Q: What does DFT (r2SCAN) give for ordered ScTa0.5Nb0.5N2 (P3m1) (superlattice, 3/3 stacking)?
A: The average volume per atom is 11 Å³/atom.

Q: What does DFT (PBEsol) give for ordered TaZrInAl0.5Ga0.5 (P4mm) (superlattice, 2/2 stacking)?
A: The calculated E_gap is 0.0 eV.